Au2Mn [I4/mmm, #139] / DFT-r2SCAN / heat of formation -0.31 eV/atom
C10H10Cl2CdN6O2 [P-1, #2] / rVV10 / heat of formation -0.34 eV/atom
In2Sb4N3P3 [P3m1, #156] / PET-OMat-S (machine-learned potential) (remark: doubtful: it includes the strain energy of another functional's geometry) / heat of formation 0.33 eV/atom
MoPtSe2Te2 [P-3m1, #164] / rev-vdW-DF2 / heat of formation -0.21 eV/atom
CaPbSn2O6 [P4/mmm, #123] / WC (remark: doubtful: it includes the strain energy of another functional's geometry) / heat of formation -1.80 eV/atom
AgGaSe2 [Ama2] / DFT-r2SCAN / heat of formation -0.46 eV/atom [observed: AgGaSe2 (I-42d): formation enthalpy -239.4 kJ/mol (298 K, EMF)]
Rh7Tl [Fm-3m] / DFT-HSE06 / heat of formation 0.06 eV/atom
B19 TiPt / r2SCAN-L / heat of formation -0.90 eV/atom
Ta3CrAl2C2 [P3m1, #156] / SevenNet-l3i5 (machine-learned potential) / heat of formation -0.44 eV/atom
Y2CoNi [P4/mmm, #123] / SevenNet-l3i5 (machine-learned potential) / heat of formation -0.27 eV/atom
Ag2ZnSiTe4 [I-42m] / DFT-r2SCAN / heat of formation -0.20 eV/atom
TlSnGaF6 [P3, #143] / DFT-HSE06 (remark: doubtful: it includes the strain energy of another functional's geometry) / heat of formation -2.40 eV/atom
MnIrCoSn [F-43m, #216] / optB88-vdW / heat of formation -0.11 eV/atom
LiAg6Al [P4/mmm, #123] / DFT-r2SCAN / heat of formation -0.09 eV/atom
TiMo2Si3C6 [P3m1, #156] / MACE-MPA-0 (machine-learned potential) / heat of formation 0.01 eV/atom
Ca2CrAs3 [P-1, #2] / GAM (remark: doubtful: it relaxed to a cell whose proportions differ from the given one's by over 8%) / heat of formation -0.23 eV/atom
Sr2HfNbS6 [P4/mmm, #123] / MACE-MPA-0 (machine-learned potential) / heat of formation -1.47 eV/atom
RuIr2AgCu4 [R-3m, #166] / DFT-PBEsol / heat of formation 0.32 eV/atom
ordered Al0.25In0.75Se [P1, #1], ordering with P1 symmetry, 50% of pairs unlike / r2SCAN+D3(BJ) / heat of formation -0.71 eV/atom
Ti6MgS2 [P-62m, #189] / DFT-PBEsol / heat of formation -0.54 eV/atom
Fe2CoNiB4 [Amm2, #38] / DFT-r2SCAN (remark: doubtful: it includes the strain energy of another functional's geometry) / heat of formation -0.25 eV/atom
SbGa2NAs2 [Imm2] / DFT (LDA) (remark: doubtful: it includes the strain energy of another functional's geometry) / heat of formation 0.06 eV/atom
Mg4TiSnO8 [P-1, #2] / DFT-PBEsol / heat of formation -2.59 eV/atom
FeGeOS [P4/nmm, #129] / r2SCAN+rVV10 / heat of formation -0.69 eV/atom